Calculated properties

formula  space group  system  functional  remark  theoretical band gap [eV]
HgCu<sub>2</sub>GeSSe<sub>3</sub> (010) surface  Cm, monoclinic  thickness t = 4.0 Å  DFT-LDA  -  0.96
Sn2Ge2RuP4  P1  -  DFT-LDA  -  0.51
Ta2Ni3  P4/nmm  (110) surface, 8.9 Å film  r2SCAN+rVV10  -  0.00
IrScLiSb  F-43m, cubic  -  HSE06 hybrid DFT  -  1.40
MnSe<sub>2</sub>O<sub>5</sub> (001) surface  C2/c, monoclinic  thickness t = 10.2 Å  HSE06 hybrid DFT  -  3.78
CoRuY<sub>2</sub>  -  (110)-oriented slab, ~7 Å thick, outermost Co replaced by Cu  HSE06 hybrid DFT  -  0.00
PtCo<sub>2</sub> (100) surface  C2/m, monoclinic  thickness t = 15.4 Å  HSE06 hybrid DFT  -  0.00
Ga<sub>3</sub>In<sub>5</sub>Te<sub>2</sub>Se<sub>6</sub>  Cm, monoclinic  -  HSE12s+SOC  -  1.24
Pt2AuTe3  P-3m1  -  optB88-vdW  -  0.00
SnAgSb  P3m1, trigonal  -  r2SCAN meta-GGA  -  0.00
AlInSe<sub>3</sub>  R3m, rhombohedral  two-dimensional (2D) nanosheet, 2-layer  LDA+SOC  -  0.00
disodium oxide (Na<sub>2</sub>O)  P4<sub>2</sub>/mnm, tetragonal  -  DFT-LDA  -  1.05
Hf2WIrO8  Cmm2  (100) surface, 10.2 Å film  HISS  doubtful: the run may have ended in a false, metastable or unconverged electronic or spin state  0.00
Co6Ge2Si  P-62m  -  optPBE-vdW  -  0.00
Rh3Cu  I4/mmm  -  GGA-PBEsol  -  0.00
indium(III) chloride (InCl<sub>3</sub>)  -  two-dimensional (2D) nanosheet  HSE06 hybrid DFT  -  5.40
MoTa<sub>2</sub>Si<sub>2</sub> (100) surface  P4/mbm, tetragonal  thickness t = 6.5 Å  HSE03  -  0.20
Sb<sub>3</sub>Te<sub>2</sub>Se<sub>2</sub> (001) surface  C2/m, monoclinic  thickness t = 14.3 Å  HISS  -  0.00
BiInTi<sub>4</sub>N<sub>2</sub> (11-20) surface  P-6m2, hexagonal  thickness t = 6.4 Å  GGA-PBEsol  -  0.00
ZnAg<sub>5</sub>Mg<sub>4</sub>  -  (110)-oriented slab, ~9 Å thick, outermost Mg replaced by In  HSE12s  -  0.00
SnRh<sub>2</sub>Y<sub>3</sub>  -  (101)-oriented slab, thickness: approx. 10 Å, indexing: ordered cell  r2SCAN meta-GGA  -  0.00
AlCl3  R-3  sheet, 1 layer  rev-vdW-DF2  -  5.66
WIr3Co2  -  (110) film, about 8 Å thick (on the ordered crystal's own axes), with Cu for the outermost Co  BEEF-vdW  -  0.00
cobalt(II) pyrophosphate (Co<sub>2</sub>P<sub>2</sub>O<sub>7</sub>)  C2/m, monoclinic  (110) slab, thickness t = 5.0 Å  HSE12  -  5.28
VW  Cmmm  (100) surface, 7.7 Å film  GGA-PBEsol  -  0.00
CaSr<sub>4</sub>S<sub>5</sub> (100) surface  I4/mmm, tetragonal  thickness t = 8.4 Å  GGA-PBEsol  -  2.25
LaAu2ZnAl  I-4m2  (100) surface, 8.4 Å film  HSE06 hybrid DFT  -  0.00
CoHf<sub>2</sub>Ge<sub>2</sub>  P4/mbm, tetragonal  -  r2SCAN meta-GGA  -  0.00
MnLiF<sub>4</sub> (110) surface  P2<sub>1</sub>/c, monoclinic  thickness t = 8.5 Å  HISS  -  5.25
Sn2SiGeS4Se4  P1  -  r2SCAN+D3(BJ)  -  0.57
Sn<sub>2</sub>AuPdLa (100) surface  P4/nmm, tetragonal  thickness t = 9.2 Å  r2SCAN meta-GGA  -  0.00
Sn<sub>2</sub>Se<sub>3</sub>Te  Pm, monoclinic  two-dimensional (2D) nanosheet, 2-layer  HSE06+D3  -  0.44